Within r2SCAN, HfCoNiAl [No. 216] is found to have a 3p orbital population per Al atom (occupied states) of 2.6 and an Al 3p-band center vs. EF (occupied states) of -3.43 eV.
Within r2SCAN, ZrCu₃Ge₂ [No. 12] is found to have a worst-axis resistivity scaling figure of merit ρ0 × λ of 24.7 ×10⁻¹⁶ Ω m².
Sr₃AgIn [No. 63] was studied in r2SCAN, where its average volume per atom equals 36 Å³ per atom.
Within r2SCAN, VNi₂P₂ [No. 164] is found to have a V-site Vzz of -3.77 ×10²¹ V/m², a quadrupole asymmetry parameter for vanadium of 0.06, a magnitude of e²qQ/h at the V site of 4.74 MHz, a highest V NQR frequency of 1.01 MHz, a Ni-site Vzz of 1.95 ×10²¹ V/m² and a quadrupole asymmetry parameter for nickel of 0.24.
In₄SnBi [No. 59] was studied in r2SCAN, where its interband imaginary permittivity ε″ at 3 eV equals 8.3 and its interband imaginary permittivity ε″ at 5 eV equals 1.9.
Within r2SCAN+rVV10, Ba₄PdI₄ [No. 12] is found to have a C11 of 24.4 GPa, a C12 of 10.1 GPa, a C13 of 5.9 GPa, a C22 of 27.5 GPa, a C23 of 5.1 GPa and a C33 of 36.0 GPa.
Within r2SCAN, Mo₅Ge₃ [No. 140] is found to have a reflectivity (450 nm) of 56 %, a reflectivity (550 nm) of 56 %, a reflectivity (633 nm) of 56 % and a reflectivity (650 nm) of 56 %.
AgMo₃O₆(PO₄)₂ [No. 11] was studied in r2SCAN+U, where its 4d orbital population per Ag atom (occupied states) equals 9.9, its barycentre of the filled part of the Ag 4d band referenced to the valence band edge Ev equals -1.12 eV, its 4d orbital population per Mo atom (occupied states) equals 3.4, its barycentre of the filled part of the Mo 4d band referenced to the valence band edge Ev equals -4.99 eV, its 3p orbital population per P atom (occupied states) equals 1.0 and its barycentre of the filled part of the P 3p band referenced to the valence band edge Ev equals -6.43 eV.
Y6Ag5Au [Cmmm] was studied in r2SCAN, where its elastic shear modulus equals 30.7 GPa, its elastic modulus equals 81.2 GPa, its Poisson ratio (ν) equals 0.32, its calculated density equals 7.43 g/cc, its bulk modulus −V(∂P/∂V) equals 76.1 GPa and its universal elastic anisotropy (AU) equals 0.08.
SrN2 [I4/mmm] was studied in r2SCAN, where its Sr-site Vzz equals -9.88 ×10²¹ V/m², its quadrupole asymmetry parameter for strontium equals 0.00, its magnitude of e²qQ/h at the Sr site equals 72.9 MHz, its highest Sr NQR frequency equals 12.1 MHz, its N-site Vzz equals -0.06 ×10²¹ V/m² and its quadrupole asymmetry parameter for nitrogen equals 0.00.
Within r2SCAN, FeCoAl2 [Pmma] is found to have a C11 of 308 GPa, a C12 of 90.4 GPa, a C13 of 27.7 GPa, a C22 of 219 GPa, a C23 of 81.8 GPa and a C33 of 318 GPa.
Within r2SCAN, Li₂CeBiS₄ [No. 10] is found to have a Bi-site Vzz of 2.00 ×10²¹ V/m², a quadrupole asymmetry parameter for bismuth of 0.27, a magnitude of e²qQ/h at the Bi site of 20.4 MHz and a highest Bi NQR frequency of 3.37 MHz.
PtInBi [No. 216] was studied in r2SCAN, where its position of the reflectivity dip equals 410 nm and its reflectance at the dip equals 50 %.
Within HSE06, Na₂Cu₂HfSe₄ [No. 12] is found to have a computed band gap Eg of 0.6 eV.
LiAgZnF₆ [No. 102] was studied in r2SCAN shifted to the HSE06 gap, where its absorption threshold for vertical transitions at α = 1 μm⁻¹ equals 2.77 eV, its computed onset energy in excess of the band gap Eg equals 0.02 eV, its absorption threshold for vertical transitions at α = 10 μm⁻¹ equals 2.82 eV, its α_dir(589 nm) equals 0.00 per μm and its η_max of an ideal 0.5 μm thick solar cell (direct transitions only) equals 6.8 %.
Fe₂Ir₆Zn [No. 136] was studied in r2SCAN, where its density of states at the Fermi level equals 0.84 per eV per atom.